Simulation summary

- rutile TiO2, (101) film at -2% biaxial strain, space group P21/c, the ideal rutile cell's axes: LDA (remark: not checked against measurements) a-axis length 4.512 Å, b 4.460 Å, length of lattice vector c 2.933 Å, cell volume per formula unit 29.50 Å^3, maximum deviation of the cell angles from 90° 1.9 deg
- NiSi2 (Fm-3m), (100) surface, outer planes as cut: Ni/Si2/Ni/Si2 at depths of 0.0/1.4/2.7/4.1 Å: rev-vdW-DF2 (remark: not checked against measurements) WF 4.49 eV [experiment: NiSi2 (Fm-3m): work function = 5.03 eV]
- amorphous In-Zn oxide (In:Zn = 1:1), metal with a share of the trapped electrons at interstitial H (charge -1; with two electrons trapped on metals): LAK ΔSCF on r²SCAN geometries (remark: not checked against measurements; a learned potential made the glass; most sites may ionize in a larger cell; some sites aren't minima in HSE06; most sites include a lasting rearrangement of the glass; most sites are probably less stable than at charge +1) intersite spread in the chemical shift of the In 3d photoelectron binding energy (1σ, restricted to the 21 sites where that atom is In) 0.24 eV
- bare GaN(10-10), etch step CH3F(g) → CH3 (on 1 N) + F (on 1 Ga) (CH3F breaking its C-F bond), 0.99 nm² cell: transition-state theory on RPBE//r²SCAN+rVV10 (remark: not checked against measurements) log10 of the reaction rate per free site in s⁻¹ from the gas phase at 1 Torr and 25 °C -16.5, log10 of the reaction rate per free site in s⁻¹ from the gas phase at 1 Torr and 250 °C -8.3, log10 of the reaction rate per free site in s⁻¹ from the gas phase at 1 Torr and 600 °C -3.6
- amorphous InGaZnO4 (a-InGaZnO4), Ga atom (bonded to 5 O; to 4 O without the defect; 2.82 Å from the defect) at an O vacancy holding two H (charge +2; as one H on metal and a hydroxyl; the missing O was bonded to 2 In, 1 Ga and 1 Zn; nearest metals Ga at 2.0 Å, In at 2.2 Å, Zn at 2.5 Å, In at 2.5 Å and Zn at 3.2 Å): r2SCAN (remark: such values missed their lab check; a learned potential made the glass) ⁷¹Ga QCC (C_Q) 20.9 MHz, ηQ 0.54
- zinc-blende GeSi, germanium-site hydrogen: r²SCAN with HSE06 band edges (remark: such peaks were too low in GaN) peak photon energy emitted if electron capture by the 0 charge state is radiative 0.37 eV
- Si-N bond-breaking reaction in wet etching of silicon nitride by aqueous F⁻ (cluster model Si(OH)3-NH2), 3 additional explicit water molecules, 1 M etchant, associative mechanism: ωB97M-V/SMD//B3LYP-D4 (remark: this method missed its lab check; ωB97M-V's Si-N barriers are far below those from measured etch rates) gas-phase electronic contribution to the activation free energy at 25 °C -101.5 kJ mol⁻¹, continuum solvation contribution to the Gibbs energy of activation at 25 °C 70.8 kJ mol⁻¹, ZPE correction to the activation free energy at 25 °C 13.8 kJ mol⁻¹, thermal enthalpy contribution to the Gibbs free energy of activation at 25 °C -9.3 kJ mol⁻¹, −TΔS‡ at 25 °C 72.1 kJ mol⁻¹
- HfZrO4 (Pc), Si on Hf's site, polar orthorhombic phase, Hf and Zr in alternate (001) planes, charge 0, C1 symmetry, local vibrational mode: the highest of 3: PBEsol at r²SCAN's lattice (remark: its lab check passed, but had no case like this; the structure may be metastable in r2SCAN) harmonic wavenumber ν̃ 951 cm^-1
- bare TiN(100), surface Ti atom (bonded to 5 N and H; 0.1 Å below the adsorbate-free surface's top heavy atom) beside intact adsorbed SiHMe3, coverage 0.86 per nm²: r²SCAN+rVV10 minimum bond distance r_min(Ti–N) 2.04 Å, distance from Ti to its farthest bonded N neighbor 2.13 Å, d_Ti-H 2.07 Å
- Sc3SnB (Pm-3m, cubic), structure optimized with r2SCAN: HSE06 ρ₀λ product (constant mean free path approximation) 77.6 ×10⁻¹⁶ Ω m²
- post-reaction complex of the ligand exchange WBr5 + Si2H6 → WHBr4 + SiH3SiH2Br in the gas phase, spin multiplicity 2: PBE0-D3(BJ)//ωB97X-D3(BJ) (remark: not checked against measurements; strong spin-orbit coupling is left out) H(298 K) − ΣH(free reactants, 298 K) -34.5 kJ mol⁻¹
- NH2/NH-terminated amorphous Si3N4 (4.3 NH2/nm², 4.3 NH/nm²), reaction Ru(dmbd)(CO)3 → Ru(dmbd)(CO)2* + CO (Ru(dmbd)(CO)3 = tricarbonyl(2,3-dimethylbutadiene)ruthenium) at a full inhibitor layer of acetic acid (bound by AcOH + NH2* → C2H3O2* + NH3; 4.3 per nm²), less one molecule per cell,, surface cell area 1.16 nm², p = 10 Pa: transition-state theory on HSE06-D3(BJ)//r²SCAN+rVV10 (remark: not checked against measurements; an unconfirmed saddle; its edge-sharing tetrahedra may be unusually reactive; one patch of a glass that a learned potential made; the slab has a lower form; with estimated vibrations) Ea(from adsorbed state, 250 °C) in the Arrhenius rate law 2.16 eV, decadic logarithm of the rate coefficient in s⁻¹ for reaction out of the adsorbed state at 250 °C -6.6, log10 of the rate constant of the reverse reaction in s⁻¹ at 250 °C 4.8, log10 of the reaction probability at 250 °C -18.2